crystal & space group & theory & remark & lattice thermal conductivity at 300 K, averaged over x, y and z [W/(m·K)] & c-axis lattice thermal conductivity at 300 K [W/(m·K)] & directionally averaged lattice thermal conductivity at 300 K without isotope scattering [W/(m·K)] \\
\hline
ordered Si$_{0.5}$Sn$_{0.5}$ & #166 & DFT-r2SCAN & doubtful; metallic, and in good metals electrons carry most of the heat; the lattice part leaves out scattering by electrons, so may be too high & 14.89 & 10.31 & 15.50 \\